First-principles data

crystal, space group, case, theory, remark, result, measured
HfSSe, P21/m, under uniaxial strain of +0.8% in the [001] direction, SevenNet-l3i5+D3(BJ) (machine-learned potential), without LO-TO splitting, ω_max(Γ) 314 cm⁻¹, -
potassium fluoride, Fm-3m, -, DFT (LDA), -, G_Hill 21.34 GPa; Young's modulus (Voigt–Reuss–Hill average) 55.37 GPa; C11 100.4 GPa; C12 18.09 GPa; C44 13.30 GPa, "shear modulus = 16 GPa, Young's modulus = 41 GPa, C11 = 65.6 GPa (NaCl structure, single crystal, 298 K, adiabatic, ultrasonic), C12 = 14.9 GPa (rock salt, single crystal), C44 = 12.32 GPa (cubic, single crystal, 295 K)"
AuI, -, sheet, DFT-PBE, -, separation of the outermost nuclei along the surface normal 4.375 Å, -
LuNi3Si7, R-3c, -, DFT-PBE, -, maximum site-projected spin moment 0.000 Bohr magnetons, -
Ge3Si3N8, Pm, -, DFT-PBEsol, -, unit-cell parameter a 7.813 Å; b lattice parameter 2.994 Å; c lattice constant 7.844 Å; ρ 4.316 g/cc; nearest-neighbor distance averaged over all atoms 1.762 Å; conventional-cell β 119.7 degrees, -
cobalt monogermanide, R-3m, biaxially strained by +0.5% in the (11-20) plane, DFT-PBEsol, -, net magnetic moment μ 0.13 μB per atom, -
ZrTi3O8, C222, biaxially strained by +2.4% in the (010) plane, GFN1-xTB (tight binding), doubtful, reciprocal of the direction-averaged inverse hole effective mass 2.497 m₀, -
Hg3SeTe2, P3m1, -, DFT (LDA), -, lowest optical-branch frequency at the BZ center (negative for an imaginary mode) 19.26 cm⁻¹, -
MnRhPdSn, F-43m, at 15 GPa, DFT-PBEsol, -, DOS within ~0.2 eV of EF 0.611 states/eV per atom; mean carrier speed at the Fermi energy 4.800 10⁵ m/s; spin polarization near EF -23.83 %; maximum site-projected spin moment 3.546 Bohr magnetons, -
Ti3Se5Te, P3m1, at the lattice parameters of Hf3Se5Te, r2SCAN+D3(BJ), -, nearest-neighbor distance averaged over all atoms 2.620 Å; mean distance d_avg of the 6 nearest atoms from the Ti site 2.635 Å, -
Pt3Zn3Sn2, Pmm2, biaxially strained by -2% in the (010) plane, DFT-PBE, doubtful, strain energy 6.740 meV/atom, -
NbVO5, Cm, biaxially strained by +3% in the (001) plane, DFT-PBE, doubtful, conduction-band effective mass 0.96 m₀, -